First-principles data

FeHfLiO6Ti in R3 by DFT (LDA) -> net magnetization 0.50 μB per atom
manganese rhenium boride MnReB8 in P2/m, with the lattice vectors of MnFeB8 by DFT (LDA) -> net magnetization 0.04 μB per atom